DFT results

rVV10 gives C8H6Br2N2 (space group Pca21) (remark: without LO-TO splitting) an ω_max(Γ) of 3290 1/cm.